Simulation summary

| formula | space group | system | theory | result |
|---|---|---|---|---|
| ThCr2B6 | Immm | -1% uniaxial strain along [001] | r2SCAN | longest distance from Th to its first shell of neighbours 3.526 Å; mean transverse strain 0.205 % |
| Th₃Tl₅ | Cmcm, no. 63 | +1% biaxial strain in the (001) plane | r2SCAN | longest distance from Th to its first shell of neighbours 3.661 Å; strain normal to the (001) plane -0.853 % |